Simulation summary

When an As-on-P substitution in Sr4PSe2 (Cmcm) (on 1 of 6 sublattice sites) is calculated with TM, the density of states within about 0.4 eV of the Fermi level is 0.453 states/eV per atom. We ran PBEsol on a Ti-on-Ta substitution (next to 7 Mo and 7 Ta) in Ta3Mo2 (R-3m) (on 1 of 21 sublattice sites) and found that its density of states within about 0.4 eV of the Fermi level is 0.785 states/eV per atom. We ran GAM on a neutral Mo vacancy (site 2 of 3) in V4Mo5 (C2/m) (36-atom cell) and found that its density of states within about 0.4 eV of the Fermi level is 0.858 states/eV per atom. When a Mo-on-Pd substitution (9-fold site) in pašavaite (Pd3Pb2Te2) (on 1 of 12 sublattice sites) is calculated with PBEsol, the density of states within about 0.4 eV of the Fermi level is 0.458 states/eV per atom. We ran r2SCAN+rVV10 on NiAsS (P213) and found that its density of states within about 0.4 eV of the Fermi level is 0.493 states/eV per atom. We ran HSE06 on a Ta-on-Sc substitution (site 1 of 2) in Sc6SnSe5 (C2/m) (on 1 of 24 sublattice sites) and found that its density of states within about 0.4 eV of the Fermi level is 0.401 states/eV per atom. We ran rVV10 on CrIr3 (P63/mmc) and found that its density of states within about 0.4 eV of the Fermi level is 0.855 states/eV per atom, its spin polarisation near the Fermi level is 18.38 % and its largest spin moment on one atom is 0.681 μB. When a Hg-on-In substitution in L12 Pt3In (Pm-3m) (on 1 of 8 sublattice sites) is calculated with OFR2, the density of states within about 0.4 eV of the Fermi level is 0.739 states/eV per atom. We ran PBEsol on Mo4Pd7Pt (C2) and found that its density of states within about 0.4 eV of the Fermi level is 0.651 states/eV per atom and its energy of mixing from MoPt2 and MoPd2 in the Immm structure is -5.676 meV/atom. When Ti5Ru4Al (P4/mmm) is calculated with r2SCAN+D3(BJ), the density of states within about 0.4 eV of the Fermi level is 0.542 states/eV per atom. When a neutral In vacancy (8-fold site) in Y3In4 (R-3) (28 atoms per supercell) is calculated with r2SCAN, the density of states within about 0.4 eV of the Fermi level is 0.635 states/eV per atom. When Sc5SeS5 (C2/m) is calculated with r2SCAN, the density of states within about 0.4 eV of the Fermi level is 0.378 states/eV per atom.